Compound  Symmetry  System  Theory  Remark  Energy per atom referenced to the Cm-ordered phase with 67% unlike pairs [meV per atom]
LiCd2GaSe3S  Cm  Cm order with 50% unlike pairs  r²SCAN  -  26.34
Li2HgSiS3Se  P1  -  vdW-DF-C09  doubtful: it includes the strain energy of another functional's geometry  4.366
CdZn2HgSe3Te  Cm  Cm order with 50% unlike pairs  Stillinger-Weber (force field)  -  2.167
Mg2AgGaTe3Se  Cc  -  HSE  -  20.07
CuHg2GaSe3S  Cm  Cm order with 50% unlike pairs  r²SCAN  -  -8.373
Ag2CdSnSTe3  Cc  -  HISS+SOC  doubtful: it includes the strain energy of another functional's geometry  1.166
Cu2ZnSiSSe3  P1  -  PET-OMAD-S (machine-learned potential)  -  -3.679